First-principles data

We ran HSE06 on CoPd7 [Fm-3m] and found that its cell volume per atom is 14.8 Å^3/atom.
We ran HSE06 on monoclinic Rb2In2As2O [C2/m] and found that its cell volume per atom is 28.0 Å^3/atom.